Simulation summary

FeS6F2 (#2), (011) face, top layer S, then S and F, from the bulk band edges / HSE / electron affinity: 3.32 eV
zinc-blende GeSi, (100) face, top layer Ge, then Si, from the bulk band edges / HSE / electron affinity: 3.93 eV
NZP-type BaTi4(PO4)6, (10-11) face, top layer O, then O, PO2 and Ti, from the bulk band edges / HSE / electron affinity: 6.58 eV
HP-Bi2O3, (10-10) face, top layer O, then O, from the bulk band edges / HSE / electron affinity: 3.39 eV
CdSe (#186), (10-10) face, top layer a half layer of Cd2Se2, then CdSe, from the bulk band edges / r²SCAN+rVV10 / electron affinity: 5.05 eV; vs experiment: CdSe (wurtzite, P63mc): electron affinity 4.95 eV (300 K)
Cu2HgSiTe3Se (Cm), (010) surface, ending in CuTe over HgSiTeSe, from the bulk band edges / HSE / electron affinity: 4.78 eV
α-FeP4, (010) face, top layer a half layer of Fe, then 2 P, 2 P and Fe, from the bulk band edges / HSE / electron affinity: 3.82 eV
VIrGe (#216), (100) face, top layer VGe, then Ir, from the bulk band edges / HSE / electron affinity: 3.60 eV
AgMg2AlTe4 (#121), (101) face, top layer a half layer of Ag, then Te, from the bulk band edges / r²SCAN+rVV10 / electron affinity: 3.35 eV
Zr3SiO8 (#121), (001) face, top layer 2 O, then ZrSi, from the bulk band edges / r²SCAN / electron affinity: 3.37 eV
GaIrS (#31), (010) face, top layer S, then Ir, from the bulk band edges / r²SCAN / electron affinity: 5.75 eV
Sr3MoN4 (#15), (110) face, top layer a half layer of N, then N, from the bulk band edges / r²SCAN / electron affinity: 2.20 eV
SrCu(OH)4·H2O (#13), (100) face, top layer a half layer of O, then H and H, from the bulk band edges / r²SCAN / electron affinity: 2.99 eV
Cu2AlBSe4 (#82), (110) face, top layer CuBSe2, then Se, from the bulk band edges / r²SCAN / electron affinity: 3.40 eV
cordierite (Mg2Al4Si5O18), (111) face, top layer a half layer of O, then O and Mg, from the bulk band edges / r²SCAN / electron affinity: 2.35 eV
Ca3CoIrO6 (#167), (10-11) face, top layer Ca, then O, from the bulk band edges / r²SCAN / electron affinity: 3.53 eV
NiMnSe2 (#164), (10-10) face, top layer Se, then NiMn, from the bulk band edges / r²SCAN / electron affinity: 5.20 eV
Ge3TeSe2 (P3m1), (10-10) surface, ending in half a plane of GeTe over GeSe, from the bulk band edges / HSE / electron affinity: 4.03 eV
Ruddlesden-Popper Sr2SnO4 (#139), (110) face, top layer a half layer of O, then Sr2SnO2, from the bulk band edges / HSE / electron affinity: 2.41 eV
Ca2P2S6 (#14), (011) face, top layer CaS, then 4 S, from the bulk band edges / HSE / electron affinity: 2.28 eV
BaSr2MgSi2O8 (P-3m1), (11-20) surface, ending in 2 O over BaSr2MgSi2O4, from the bulk band edges / r²SCAN / electron affinity: 0.69 eV
Sr2SiS4 (#11), (001) face, top layer Sr, then S, from the bulk band edges / r²SCAN / electron affinity: 1.09 eV
RhSi3P3 (#4), (001) face, top layer P, then SiP, from the bulk band edges / HSE / electron affinity: 4.13 eV
SrGe2O5 (#15), (011) face, top layer O, then O, O and SrO, from the bulk band edges / r²SCAN / electron affinity: 3.17 eV
MgZn3Se4 (#215), (110) face, top layer MgZnSe2, then Zn2Se2, from the bulk band edges / r²SCAN / electron affinity: 3.86 eV
ScTaO4 (#30), (010) face, top layer O, then O and ScTa, from the bulk band edges / HSE / electron affinity: 3.68 eV
Sr5Zr3F22 (#18), (011) face, top layer 2 F, then F and F, from the bulk band edges / r²SCAN / electron affinity: 2.61 eV
CH3NH3AsO2·H2O (P21), (001) surface, ending in H over O, from the bulk band edges / HSE / electron affinity: 0.92 eV
CaReO4Cl·2H2O (#63), (001) face, top layer 2 H, then 2 O, from the bulk band edges / HSE / electron affinity: 3.41 eV
Ag3AsSe3 (#161), (11-20) face, top layer Ag, then AgSe, from the bulk band edges / r²SCAN / electron affinity: 3.80 eV
CaZn3(CO3)4 (R32), (11-23) surface, ending in half a plane of O over C (out of ZnC2), Ca, half a plane of O, O, O, half a plane of Zn, C, 2 O, 2 O (out of 3 O) and ZnC2, from the bulk band edges / r²SCAN / electron affinity: 1.79 eV
TiGeO4 (Cmmm), (110) surface, ending in O over Ti, from the bulk band edges / HSE / electron affinity: 5.95 eV